DFT results

## amorphous InZnO_x (In/Zn = 1/3), In atom (bonded to 6 O at 2.19 to 2.30 Å), sample 4, generated by quenching, no defect introduced
LAK on r2SCAN geometries results
remark: such values missed their lab check, which had only other elements; a learned potential made the glass
¹¹⁵In NQCC (C_Q): 130 MHz

## InGaZnO$_{4}$ (amorphous), In atom (bonded to 6 O; 3.27 Å from the defect) at an O vacancy holding two H (charge 0; as two H on metals; the missing O was bonded to 3 In and 1 Zn; nearest metals In at 1.8 Å, Zn at 2.0 Å, In at 2.2 Å, In at 2.6 Å and Ga at 3.5 Å)
LAK on r2SCAN geometries results
remark: such values missed their lab check, which had only other elements; a learned potential made the glass; includes a lasting rearrangement of the glass
¹¹⁵In NQCC (C_Q): -129 MHz

## amorphous In-Ga-Zn oxide (In:Ga:Zn = 1:1:2), In atom (with a share of the trapped electrons; neighbours O at 2.05, 2.12, 2.22 and 2.36 Å; nearest metal In at 2.74 Å; 2.78 Å from the defect) at interstitial H (charge -1; as a hydroxyl; nearest metals Ga at 2.4 Å, In at 2.7 Å, In at 2.8 Å, Zn at 3.0 Å and In at 3.0 Å)
r2SCAN results
remark: such values missed their lab check, which had only other elements; a learned potential made the glass; it may ionize in a larger cell; metals trap two of the electrons, and in HSE06 such forms are almost never as stable as charge +1; includes a lasting rearrangement of the glass
¹¹⁵In NQCC (C_Q): -347 MHz
electric-field-gradient (EFG) asymmetry η: 0.60

## amorphous oxide with a metal composition of In:Ga:Zn = 3:1:1, In atom (bonded to 6 O at 2.15 to 2.40 Å), sample 1, generated by quenching, no defect introduced
r2SCAN results
remark: such values missed their lab check, which had only other elements; a learned potential made the glass
¹¹⁵In NQCC (C_Q): 160 MHz
electric-field-gradient (EFG) asymmetry η: 0.69

## amorphous InGaO_x (In/Ga = 3/1), In atom (bonded to 6 O; 3.25 Å from the defect) at an O vacancy holding two H (charge +2; as one H on metal and a hydroxyl; the missing O was bonded to 3 In; nearest metals In at 1.8 Å, In at 2.2 Å, In at 2.3 Å, In at 3.7 Å and In at 3.7 Å)
HSE06 on r2SCAN geometries results
remark: such values missed their lab check, which had only other elements; a learned potential made the glass
¹¹⁵In NQCC (C_Q): 150 MHz

## amorphous InGaO_x (In/Ga = 1/1), In atom (bonded to 6 O at 2.11 to 2.28 Å), sample 3, generated by quenching, no defect introduced
HSE06 on r2SCAN geometries results
remark: such values missed their lab check, which had only other elements; a learned potential made the glass
¹¹⁵In NQCC (C_Q): 77 MHz

## amorphous InGaO_x (In/Ga = 2/1), In atom (bonded to 5 O and 1 H; to 6 O without the defect; 1.96 Å from the defect) at an O vacancy holding two H (charge 0; as two H on metals; the missing O was bonded to 3 In and 1 Ga; nearest metals Ga at 1.9 Å, In at 2.2 Å, In at 2.3 Å, In at 2.5 Å and In at 3.4 Å)
LAK on r2SCAN geometries results
remark: such values missed their lab check, which had only other elements; a learned potential made the glass
¹¹⁵In NQCC (C_Q): -213 MHz

## In$_{2}$O$_{3}$ (amorphous), In atom (bonded to 6 O at 2.10 to 2.34 Å), sample 3, generated by quenching, no defect introduced
LAK on r2SCAN geometries results
remark: such values missed their lab check, which had only other elements; a learned potential made the glass
¹¹⁵In NQCC (C_Q): 151 MHz

## amorphous In-Ga-Zn oxide (In:Ga:Zn = 4:2:3), In atom (bonded to 4 O; to 5 O without the defect; 3.92 Å from the defect) at an O vacancy (charge +2; the missing O was bonded to 2 In, 1 Ga and 1 Zn; nearest metals Zn at 1.8 Å, Ga at 2.5 Å, In at 2.6 Å, In at 2.7 Å and Zn at 3.5 Å)
LAK on r2SCAN geometries results
remark: such values missed their lab check, which had only other elements; a learned potential made the glass; the structure isn't a minimum in HSE06
¹¹⁵In NQCC (C_Q): -356 MHz

## amorphous oxide with a metal composition of In:Ga:Zn = 10:1:1, In atom (bonded to 6 O; 3.68 Å from the defect) at interstitial H (charge -1; as a hydroxyl; nearest metals In at 2.6 Å, In at 2.6 Å, In at 2.8 Å, In at 2.9 Å and In at 3.0 Å)
LAK on r2SCAN geometries results
remark: such values missed their lab check, which had only other elements; a learned potential made the glass; it may ionize in a larger cell; metals trap two of the electrons, and in HSE06 such forms are almost never as stable as charge +1; includes a lasting rearrangement of the glass
¹¹⁵In NQCC (C_Q): 162 MHz

## amorphous oxide with a metal composition of In:Ga:Zn = 5:1:3, In atom (with a share of the trapped electrons; neighbours O at 2.15, 2.19, 2.23 and 2.34 Å; nearest metal Zn at 2.61 Å; 3.88 Å from the defect) at interstitial H (charge -1; as a hydroxyl; nearest metals Zn at 2.3 Å, Zn at 2.6 Å, Zn at 2.6 Å, In at 2.7 Å and Ga at 3.0 Å)
r2SCAN results
remark: such values missed their lab check, which had only other elements; a learned potential made the glass; it may ionize in a larger cell; metals trap two of the electrons, and in HSE06 such forms are almost never as stable as charge +1
¹¹⁵In NQCC (C_Q): -185 MHz
electric-field-gradient (EFG) asymmetry η: 0.19

## amorphous oxide with a metal composition of In:Ga:Zn = 1:2:1, In atom (bonded to 5 O and 1 H; to 6 O without the defect; 2.00 Å from the defect) at an O vacancy holding two H (charge 0; as two H on metals; the missing O was bonded to 3 In; nearest metals In at 2.1 Å, In at 2.1 Å, In at 2.1 Å, Ga at 3.2 Å and Zn at 3.7 Å)
HSE06 on r2SCAN geometries results
remark: such values missed their lab check, which had only other elements; a learned potential made the glass
¹¹⁵In NQCC (C_Q): 193 MHz

## amorphous oxide with a metal composition of In:Ga:Zn = 2:2:1, In atom (bonded to 5 O; 2.66 Å from the defect) at interstitial H (charge -1; as a hydroxyl; nearest metals Zn at 2.5 Å, In at 2.7 Å, In at 2.8 Å, Ga at 2.9 Å and Zn at 2.9 Å)
LAK on r2SCAN geometries results
remark: such values missed their lab check, which had only other elements; a learned potential made the glass; it may ionize in a larger cell; metals trap two of the electrons, and in HSE06 such forms are almost never as stable as charge +1; includes a lasting rearrangement of the glass
¹¹⁵In NQCC (C_Q): -159 MHz

## amorphous oxide with a metal composition of In:Ga:Zn = 3:1:2, In atom (bonded to 5 O at 2.09 to 2.25 Å), sample 5, generated by quenching, no defect introduced
r2SCAN results
remark: such values missed their lab check, which had only other elements; a learned potential made the glass
¹¹⁵In NQCC (C_Q): 176 MHz
electric-field-gradient (EFG) asymmetry η: 0.51

## amorphous In-Zn oxide (In:Zn = 5:1), In atom (bonded to 6 O at 2.09 to 2.41 Å), defect-free, quenched sample 1
r2SCAN results
remark: such values missed their lab check, which had only other elements; a learned potential made the glass; the sign means little, as η is near 1
¹¹⁵In NQCC (C_Q): -185 MHz
electric-field-gradient (EFG) asymmetry η: 0.94

## amorphous In-Ga-Zn oxide (In:Ga:Zn = 4:1:1), In atom (neighbours O at 2.07, 2.13, 2.15, 2.16, 2.24 and 2.37 Å; nearest metal Zn at 2.94 Å; 2.81 Å from the defect) at interstitial H (charge +1; as a hydroxyl; nearest metals In at 2.5 Å, In at 2.6 Å, In at 2.8 Å, Ga at 3.1 Å and In at 3.1 Å)
HSE06 on r2SCAN geometries results
remark: such values missed their lab check, which had only other elements; a learned potential made the glass
¹¹⁵In NQCC (C_Q): 242 MHz
electric-field-gradient (EFG) asymmetry η: 0.76

## amorphous oxide with a metal composition of In:Ga:Zn = 2:1:3, In atom (bonded to 6 O; 3.31 Å from the defect) at an O vacancy holding one H (charge +1; as H on metal; the missing O was bonded to 2 In and 1 Zn; nearest metals Zn at 1.8 Å, In at 2.0 Å, In at 2.3 Å, In at 3.3 Å and Zn at 3.5 Å)
LAK on r2SCAN geometries results
remark: such values missed their lab check, which had only other elements; a learned potential made the glass
¹¹⁵In NQCC (C_Q): -211 MHz

## amorphous InZnO_x (In/Zn = 1/2), In atom (bonded to 4 O and 1 H; to 5 O without the defect; 2.25 Å from the defect) at interstitial H (charge -1; as H on metal; nearest metals Zn at 1.6 Å, In at 2.3 Å, In at 2.5 Å, Zn at 2.8 Å and In at 3.1 Å)
LAK on r2SCAN geometries results
remark: such values missed their lab check, which had only other elements; a learned potential made the glass; the structure isn't a minimum in HSE06; usually not the lowest form at this charge; includes a lasting rearrangement of the glass; the sign means little, as η is near 1
¹¹⁵In NQCC (C_Q): -255 MHz

## amorphous In-Ga-Zn oxide (In:Ga:Zn = 5:1:6), In atom (bonded to 5 O; 2.96 Å from the defect) at interstitial H (charge -1; as H on metal; nearest metals Zn at 1.7 Å, In at 2.0 Å, In at 2.8 Å, In at 3.0 Å and Zn at 3.1 Å)
HSE06 on r2SCAN geometries results
remark: such values missed their lab check, which had only other elements; a learned potential made the glass; usually not the lowest form at this charge
¹¹⁵In NQCC (C_Q): -176 MHz

## amorphous InZnO_x (In/Zn = 2/1), In atom (bonded to 6 O at 2.11 to 2.31 Å), sample 1, generated by quenching, no defect introduced
LAK on r2SCAN geometries results
remark: such values missed their lab check, which had only other elements; a learned potential made the glass
¹¹⁵In NQCC (C_Q): 232 MHz

## amorphous oxide with a metal composition of In:Ga:Zn = 2:3:1, In atom (neighbours O at 2.06, 2.10, 2.14, 2.33 and 2.54 Å; nearest metal Ga at 3.12 Å; 3.83 Å from the defect) at an O vacancy (charge +2; the missing O was bonded to 2 In, 1 Ga and 1 Zn; nearest metals Ga at 1.7 Å, Zn at 2.1 Å, In at 2.4 Å, In at 2.5 Å and In at 3.5 Å)
HSE06 on r2SCAN geometries results
remark: such values missed their lab check, which had only other elements; a learned potential made the glass; includes a lasting rearrangement of the glass
¹¹⁵In NQCC (C_Q): -338 MHz
electric-field-gradient (EFG) asymmetry η: 0.31